Calculated properties

indium gallium aluminum nitride (In2Ga2AlN5) (Imm2), under biaxial strain of +1% in the (001) plane; PBEsol; directionally averaged hole effective mass (harmonic mean): 0.267 mₑ; E_strained − E_unstrained: 1.510 meV atom⁻¹; average of the two in-plane principal stresses (tension taken as positive): 1.971 GPa